DFT results

## Sr4Rh2Au2CN (I4/mmm, #139)
DFT-HSE06 results
density of states within about 0.2 eV of the Fermi level: 0.273 states/eV per atom
shear modulus (Hill average): 34.82 GPa
Young's modulus (Hill average): 89.24 GPa
elastic constant C11: 93.47 GPa
elastic constant C12: 41.80 GPa
elastic constant C13: 29.26 GPa

## Ti2MoAl (P4/mmm, #123)
WC results
formation energy: -0.35 eV per atom